DFT results

ordered AlSb0.5As0.5 [P-4m2] | an optimally tuned hybrid with spin-orbit coupling | calculated bandgap: 1.4 eV